Simulation summary

crystal; symmetry; functional; formation energy [eV/atom]
rubidium zinc nickel chloride Rb2ZnNiCl6; No. 164; DFT-PBEsol; -1.37